DFT results

With ωB97M-V/SMD//B3LYP-D4, we obtain for the aqueous cleavage of the Si-O bond of Si(OH)3-OSO2OH (a cluster model of SiO2 in sulfuric acid) by H3PO4 with H3O⁺ (3 further explicit waters, etchant at 1 mol/L, its parts already together, associative path) (remark: this method missed its lab check) a Gibbs energy of the product complex relative to the separated reactants (25 °C) of -7.6 kJ/mol. With PBE0-D3(BJ)/SMD//B3LYP-D4, we obtain for the aqueous cleavage of the Si-Si bond of SiH2(OH)-SiH3 (a cluster model of silicon) by HF2⁻ with NH4⁺ (3 further explicit waters, etchant at 1 mol/L, its parts already together, associative path) (remark: this method missed its lab check) a Gibbs energy of the product complex relative to the separated reactants (25 °C) of -85.1 kJ/mol.